{"compound": "gas-phase dissociation AlMe(nPr) → Al(nPr) + CH3", "method": "PBE0-D3(BJ)//ωB97X-D3(BJ)", "remark": "not checked against measurements", "BDE(0 K) [eV]": 2.01}
{"compound": "organosilicate glass (SiCOH) with CH2 as a quarter of its bridges (modelled as Si32C16O48H32)", "system": "reaction Si-C + HCl → Si-Cl + H-C of one molecule with one Si-C bond, at one 1.85 Å bond picked as typical, with the attacked Si bonded to 2 O and 2 C, and the leaving C to 2 H and 2 Si at angles of 110°, 110° and 111° to the bond, at the transition state", "method": "r2SCAN+rVV10", "remark": "the glass is a bond-switching model", "partial-Hessian imaginary frequency (remaining host atoms fixed) [cm⁻¹]": 139, "internuclear distance r between the attacked silicon and the leaving carbon [Å]": 2.28, "r(Si_attacked–Cl_molecule) [Å]": 2.66, "interatomic distance between the reacting molecule's Cl and the migrating H [Å]": 1.94, "interatomic distance between the departing C and the migrating H [Å]": 1.16}
{"compound": "freestanding monolayer 2H-MoSe2 with NH2 at the Se site", "method": "r2SCAN+rVV10+SOC", "remark": "such values missed their lab check", "ε(+/0) − Ev [eV]": 0.77, "donor ionization energy (+/0) [eV]": 0.69, "CTL (+1/0) w.r.t. vacuum [eV]": -4.71, "acceptor ionization energy (0/−) [eV]": 1.62, "Ec − ε(0/−) [eV]": -0.16, "CTL (0/-1) w.r.t. vacuum [eV]": -3.86}
{"compound": "tetragonal Re2Al", "space_group": "I4/mmm", "system": "random distribution of Al on the Re sublattice, defect-to-lattice-site ratio 6.2:100, corresponding to 9% of the rhenium positions", "method": "r2SCAN on PBEsol geometries", "rough proportion of the projected density of states (PDOS) at the Fermi energy due to aluminum [%]": 2, "rough proportion of the projected density of states (PDOS) at the Fermi energy due to rhenium [%]": 98}
{"compound": "step in which adsorbed CH3C(CH2)NC and adsorbed O react to give adsorbed CH3C(CH)NC and adsorbed OH on Ni(111)", "method": "rev-vdW-DF2", "remark": "this method missed its lab check", "Ea relative to separately adsorbed reactants [eV]": 1.09}
{"compound": "oxygen vacancy (V_O) close to the interface between amorphous Al2O3 and amorphous SiO2", "system": "1.2 Å into the amorphous Al2O3 from interface 1, total charge 0, reaction: the O vacancy + H2 → 2 H on its cations", "method": "HISS", "remark": "one path at one site in one model; not checked against measurements", "ETS − EIS [eV]": 0.31, "reverse reaction barrier [eV]": 2.88, "EFS − EIS [eV]": -2.57}
{"compound": "B2 YRh", "system": "crystal structure from r2SCAN", "method": "DFT (PBEsol)", "⟨vF⟩ [×10⁵ m/s]": 5.79}
{"compound": "CrB-type ScSi", "space_group": "Cmcm", "system": "structure optimized with r2SCAN, axes chosen so that b > a > c", "method": "PBEsol + Boltzmann transport with a constant relaxation time", "remark": "the same calculation in r2SCAN missed its lab check on Hall coefficients for a constant mean free path; so anisotropic that a polycrystal's value can lie far from the mean", "weak-field ordinary Hall coefficient at 295 K with the magnetic field along the a axis [×10⁻¹⁰ m³/C]": 0.572, "normal Hall coefficient at 295 K (low field along b, negative for n-type conduction) [×10⁻¹⁰ m³/C]": 2.99, "low-field ordinary Hall coefficient RH at 295 K for B ∥ c [×10⁻¹⁰ m³/C]": 7.85, "ordinary Hall coefficient R0 in the weak-field limit at 295 K, averaged over directions (negative for electron-like carriers) [×10⁻¹⁰ m³/C]": 3.80}
{"compound": "diamond cubic Si", "space_group": "Fd-3m", "system": "Mg_i defect, spin magnetic moments of 0 and 1 μB in charge states +2 and +1, respectively", "method": "HSE06 + one-dimensional multiphonon theory", "remark": "depends on the cell's size; from an extrapolated curve; other routes probably dominate; such values missed their lab check badly, and real capture can be far faster", "electron capture cross section by direct multiphonon emission at room temperature for the defect in charge state +2 [cm²]": 5.2e-22, "electron capture cross section by direct multiphonon emission at 150 K for the defect in charge state +2 [cm²]": 2.3e-22, "electron capture cross section by direct multiphonon emission at 450 K for the defect in charge state +2 [cm²]": 1.3e-21, "electron trapping coefficient at room temperature via direct multiphonon emission, trap charge state +2 prior to capture [cm³/s]": 1.1e-14, "local Arrhenius activation energy of the electron-capture cross-section σn at about 300 K, trap charge +2 before capture [eV]": 0.05}
{"compound": "amorphous indium zinc oxide with an atomic In:Zn ratio of 2:1", "system": "Zn atom (neighbours O at 1.91, 1.96, 2.04 and 2.06 Å; nearest metal In at 3.02 Å; 2.45 Å from the defect) at interstitial H (charge +1; as a hydroxyl; nearest metals Zn at 2.4 Å, Zn at 2.5 Å, In at 2.6 Å, In at 2.7 Å and In at 2.9 Å)", "method": "HSE06 ΔSCF on r2SCAN geometries", "remark": "not checked against measurements; a learned potential made the glass; without the cell's charged background, about 0.2 eV higher per unit of positive charge", "core-electron binding energy shift ΔCEBE of Zn 2p from the Zn mean in the defect-free film [eV]": 0.47}
{"compound": "lone Y adatom on a suspended 1H-MoS2 sheet, one layer thick, with a 21.8° tilt boundary of pentagons and heptagons with S-S bonds", "method": "r2SCAN+rVV10", "remark": "this method missed its lab check", "Eb at the lowest-energy site, relative to the free atom (positive = bound) [eV]": 6.04, "ΔETS for atom permeation, referenced to the gas-phase atom [eV]": -4.84, "energy at the most stable site relative to bulk Y [eV]": -1.71, "transition-state energy for passing through the sheet, relative to bulk Y [eV]": -0.50, "energy at the global minimum site vs. adatom on the pristine sheet [eV]": -3.40, "energy of the penetration transition state referenced to the adatom on the pristine sheet [eV]": -2.20}
{"compound": "Mo(110) with 0.9 I per nm² on its terrace", "system": "etch step *Mo + *I → MoI(g) (the Mo is an adatom, and takes I from the terrace), 1.12 nm² cell", "method": "r2SCAN+rVV10", "QTAIM charge of the reacting I atom in the transition state [e]": -0.48}